Calculated properties

Calculations on Hg6STe5 [Cm] with DFT (PBE) yield an average of the 4 shortest interatomic distances from the Hg site of 2.841 Å.

Calculations on monoclinic ordered HgS0.75Te0.25 [Cm] with DFT (PBEsol) yield an average of the 4 shortest interatomic distances from the Hg site of 2.625 Å.

With DFT (PBE), we obtain for monoclinic Hg5ZnSSe5 [Pm] an average of the 4 shortest interatomic distances from the Hg site of 2.692 Å.

Calculations on HgZn3SeSTe2 [Cm] with DFT (PBE) yield an average of the 4 shortest interatomic distances from the Hg site of 2.738 Å.